DFT results

Li₂P₂S₆ [C2/m]; r2SCAN+D4; density: 2.17 g/cm³; energy above competing phases: 16 meV/atom